{"formula": "ThMgNa2Te4", "sg": "P2/m", "xc": "r²SCAN + SOC", "r2SCAN gap with the coupling [eV]": 1.34}